First-principles data

Task: estimate the DFT-PBEsol result for MgHg7S4Se4 in P3m1.
Answer: atomic volume 27 Å³/atom